First-principles data

## the gas-phase dissociative electron attachment e⁻ + WCl2Br3 → WCl2Br2⁻ + Br
PBE0-D3(BJ)//ωB97X-D3(BJ) results
remark: not checked against measurements
thermochemical threshold at 0 K: -0.07 eV